Simulation summary

| formula | symmetry | theory | result |
|---|---|---|---|
| BaMgAlSi2 | I-4m2, #119 | r2SCAN meta-GGA | NN Si–Si separation 2.67 Å; minimum aluminum–silicon bond distance d_min 2.69 Å; minimum magnesium–silicon bond distance d_min 2.69 Å; minimum barium–silicon bond distance d_min 3.42 Å |
| Mg2Pd4CuSb | R-3m, #166 | r2SCAN meta-GGA | real relative permittivity (n² − k²) at 633 nm -6.7; imaginary dielectric function ε2(633 nm) 13 |
| Hf2ON2 | P1 | r2SCAN meta-GGA | theoretical Eg^dir (with SOC) 2.46 eV |
| AgPtF4 | I4/mcm, #140 | r2SCAN meta-GGA | number of electrons in occupied 4d states per Ag atom 9.9; occupied Ag 4d band center relative to the valence band maximum -0.89 eV; number of electrons in occupied 5d states per Pt atom 7.8; occupied Pt 5d band center relative to the valence band maximum -2.78 eV; number of electrons in occupied 2p states per F atom 5.6; occupied F 2p band center relative to the valence band maximum -4.71 eV |
| C8H8INO4S | P-1, #2 | HSE06 hybrid DFT | theoretical smallest direct gap 4.47 eV; theoretical fundamental gap including spin–orbit effects 4.37 eV; theoretical Eg^dir (with SOC) 4.37 eV |
| Sc2RhCuAl4 | Amm2, #38 | r2SCAN meta-GGA | density of states at the Fermi energy 0.42 per eV per atom |
| Ni2Ge3O8 | C2/m, #12 | r²SCAN+U shifted to the HSE06 gap | index of refraction at 589 nm along a principal axis tilted 32° from a 1.93; principal refractive index at 589 nm (axis inclined 24° to c) 1.94; refractive index for 589 nm light polarised parallel to the b-axis 1.96 |
| Ag2SbSe2S | Cmc21, #36 | r²SCAN+rVV10 | 400–700 nm absorption cross section per volume of a sphere in water in the small-particle limit 6.0 μm²/μm³; 700–1350 nm absorption cross section per volume of a sphere in water in the small-particle limit 13 μm²/μm³ |
| Li6MgO4 | P42/nmc, #137 | r2SCAN meta-GGA | formation energy per atom -2.14 eV per atom |
| KEuP4O12 | P21/c, #14 | HSE06 hybrid DFT | theoretical smallest direct gap 3.73 eV |
| SrAuGe2 | Cmcm, #63 | r2SCAN meta-GGA | compression modulus 66 GPa |
| Mg4AuSn2 | Cmmm | r2SCAN meta-GGA | formation energy per atom -0.22 eV per atom |